Simulation summary

Task: estimate the HSE06 result for SrSiAs2 (space group I-42d).
Answer: cell volume per atom 25.4 Å^3/atom

Task: estimate the rVV10 result for Ag2RhCl6 (space group R-3).
Answer: electronic DOS in a window of about ±0.2 eV centered on the Fermi energy 1.127 states/eV per atom, polycrystalline shear modulus in the Voigt-Reuss-Hill approximation 8.03 GPa, VRH-averaged elastic modulus E 21.99 GPa, elastic modulus C11 53.45 GPa, elastic modulus C12 37.05 GPa and elastic modulus C13 16.68 GPa